According to r2SCAN meta-GGA, VRuRh (space group P3m1) has a plasma frequency of 3.36 eV, a rms Fermi velocity of 3.08 ×10⁵ m/s, a resistivity times mean free path of 16.5 ×10⁻¹⁶ Ω m², a lowest plasma frequency of 2.91 eV, a highest plasma frequency of 4.12 eV and a resistivity times mean free path along best axis of 10.1 ×10⁻¹⁶ Ω m².